With transition-state theory on rev-vdW-DF2//r2SCAN+rVV10 (no better than guessing on published processes), we obtain for the initial uptake of tricarbonyl(2,3-dimethylbutadiene)ruthenium with no inhibitor on clean ruthenium (0001) versus OH-terminated amorphous HfO2 (6.7 OH/nm²) (precursor at 10 Pa) (remark: this method missed its lab check on sticking probabilities; first steps on ideal surfaces, not a film's selectivity; one patch of a glass that a learned potential made; this approach missed its lab check on selectivity; uptake on HfO2 may be too low; uptake on Ru(0001) may be too high) a log10 of the uptake rate on Ru(0001) over that on HfO2 (150 °C) of 17.1, a log10 of the uptake rate on Ru(0001) over that on HfO2 (250 °C) of 14.9 and a log10 of the uptake rate on Ru(0001) over that on HfO2 (350 °C) of 13.3.